NiTaS2 [P63mc], spin polarization neglected
functional: r2SCAN meta-GGA
heat of formation: -0.92 eV atom⁻¹

YOBr [Pmmn]
functional: rev-vdW-DF2
heat of formation: -3.01 eV atom⁻¹

inverse perovskite Ca3PbO
functional: r2SCAN meta-GGA
heat of formation: -1.76 eV atom⁻¹

Ag4MgSnTe4 [P4mm]
functional: HSEsol
heat of formation: -0.31 eV atom⁻¹

Cs2PtAs2 [Cmcm]
functional: r2SCAN+rVV10
heat of formation: -0.65 eV atom⁻¹

Tl2GeS3 [P-1]
functional: HSEsol
heat of formation: -0.44 eV atom⁻¹

Sr2CuTiO5 [P4/mmm]
functional: r2SCAN meta-GGA
heat of formation: -2.75 eV atom⁻¹

HfTaFe3Co [R3m]
functional: r2SCAN meta-GGA
heat of formation: -0.15 eV atom⁻¹